Computed values

According to BEEF-vdW, Au1 La1 [Pm-3m] has an E_form of -0.79 eV atom⁻¹.
According to SCAN, W3MoMn8 [P3m1] has an E_form of 0.15 eV atom⁻¹.